| Formula | Space group | Functional | Remark | Calculated band gap Eg [eV] | measured |
|---|---|---|---|---|---|
| ordered Mg0.5Zn0.5O | Pna2_1 | hybrid DFT (HSE06) | - | 3.9 | Mg0.5Zn0.5O (alloy): band gap = 4.5 eV (film) |
| AuSbTe | C2/c | hybrid DFT (HSE06) | - | 0.4 | - |
| ordered RbNaSnSbBr0.5Cl0.5 | R3m | HSE06+D3 | - | 1.0 | - |
| CuBO2 | I-42d | hybrid DFT (HSE06) | - | 2.9 | - |
| RbPd2Te3 | R-3m | hybrid DFT (HSE06) | - | 0.6 | - |
| Ba5PdHf4O14 | P4/m | hybrid DFT (HSE06) | - | 4.3 | - |
| Sr7Al6HfO18 | R-3 | DD-RSH-CAM with spin-orbit coupling | - | 7.1 | - |
| MgCd2P2 | P-3m1 | hybrid DFT (HSE06) | - | 0.9 | - |
| orthorhombic ZnSiN2 | - | hybrid DFT (HSE06) | - | 4.8 | - |
| W2O5 | C2/c | r2SCAN+U | - | 0.7 | - |
| RuGa3 | P42/mnm | DFT (r2SCAN) | - | 0.6 | - |
| In5F12 | Im-3 | r2SCAN+rVV10 | - | 0.0 | - |
| SnS2 | R-3m | HSE06+D3 | - | 2.2 | SnS2 (P-3m1): band gap = 2.2 eV (298 K, direct) |
| DyBO3 | R-3c | DFT (r2SCAN) | 4f levels left out | 5.8 | - |
| Tl4CdNb2O8 | P-4 | hybrid DFT (HSE06) | - | 2.7 | - |
| MgPd3O6 | Cmmm | hybrid DFT (HSE06) | - | 1.3 | - |